MgBeSiO4 (#63)
functional: r²SCAN
net magnetization: 0.0 μB per atom

CaP4 (#92)
functional: r2SCAN+rVV10
net magnetization: 0.0 μB per atom